wurtzite gallium nitride (P63mc, hexagonal), +2% [1-100] uniaxial strain, lateral dimensions fixed; PBE; E(ε) − E(0) 4.490 meV per atom; σ (uniaxial, tension positive) 6.212 GPa
zinc blende ZnS (F-43m, cubic), ε_[001] = -1.6%, uniaxial; Stillinger-Weber (force field); E(ε) − E(0) 0.853 meV per atom; σ (uniaxial, tension positive) -0.863 GPa
Co3NiSi4 (R3, rhombohedral), under biaxial strain of -3% in the (0001) plane; PBEsol (remark: doubtful); E(ε) − E(0) 28.03 meV per atom
Zn3S2Se (I-4m2, tetragonal), under biaxial strain of -0.5% in the (001) plane; Stillinger-Weber (force field); E(ε) − E(0) 0.326 meV per atom; mean biaxial stress (tension positive) -0.498 GPa
Ti3Pt2CuAl6 (Imm2, orthorhombic), under biaxial strain of +1% in the (010) plane; PET-OMAD-S (machine-learned potential); E(ε) − E(0) 1.709 meV per atom; mean biaxial stress (tension positive) 1.810 GPa
ZrMoN2 (P-6m2, hexagonal), under biaxial strain of -1.5% in the (0001) plane; PET-MAD-S 1.6 (machine-learned potential); E(ε) − E(0) 8.330 meV per atom; mean biaxial stress (tension positive) -8.112 GPa
TiSi2O6 (C2, monoclinic), under biaxial strain of +1.5% in the (001) plane; MACE-MPA-0+D3(BJ) (machine-learned potential); E(ε) − E(0) 1.410 meV per atom; mean biaxial stress (tension positive) 1.022 GPa
ordered Sc0.8Al0.2N (R-3m, rhombohedral), under biaxial strain of +2.4% in the (0001) plane; PET-OMAD-S (machine-learned potential); E(ε) − E(0) 17.33 meV per atom; mean biaxial stress (tension positive) 10.57 GPa
ordered Hg0.25Zn0.75S (P3m1, trigonal), under biaxial strain of +0.75% in the (0001) plane; PET-OMat-S (machine-learned potential); E(ε) − E(0) 0.840 meV per atom; mean biaxial stress (tension positive) 0.820 GPa
CeOTe (P3m1, trigonal), under biaxial strain of -0.8% in the (11-20) plane; PET-OMat-S (machine-learned potential); E(ε) − E(0) 0.424 meV per atom; mean biaxial stress (tension positive) -0.353 GPa
Sr2ZrTiO6 (I4/m), -1.5% uniaxial strain along [110]; PET-MAD-S 1.6+D3(BJ) (machine-learned potential); E(ε) − E(0) 2.462 meV per atom; σ (uniaxial, tension positive) -4.150 GPa
LaCu2Sn2 (P4/nmm), +3% uniaxial strain along [001]; r²SCAN; E(ε) − E(0) 4.539 meV per atom; σ (uniaxial, tension positive) 2.418 GPa
TiSiO4 (titanium orthosilicate) (Pnc2, orthorhombic), under biaxial strain of -3% in the (001) plane; SevenNet-l3i5 (machine-learned potential); E(ε) − E(0) 24.86 meV per atom; mean biaxial stress (tension positive) -14.69 GPa
TiZr2S6, sheet, -2.4% uniaxial strain in its plane, at right angles to a shortest lattice vector; PBEsol; E(ε) − E(0) 5.213 meV per atom; uniaxial stress as force per unit width (positive for tension) -1.911 N/m
AlAsO4 (aluminum arsenate) (I-4, tetragonal), under biaxial strain of -1.6% in the (001) plane; PBEsol; E(ε) − E(0) 1.159 meV per atom; mean biaxial stress (tension positive) -0.478 GPa
D022 tantalum trialuminide, ε_[110] = +1%, uniaxial; PET-OMat-S (machine-learned potential); E(ε) − E(0) 1.212 meV per atom; σ (uniaxial, tension positive) 2.461 GPa